Co at the Σ13 (431)[$\bar{1}$11] symmetric tilt grain boundary in fcc Cu, on a Cu site at a distance of 2.4 Å from the grain boundary plane, 1 solute atom per 0.98 nm² of boundary | r²SCAN (remark: this method missed its lab check) | impurity segregation energy with respect to the substitutional position in bulk Cu (negative = attractive) 0.01 eV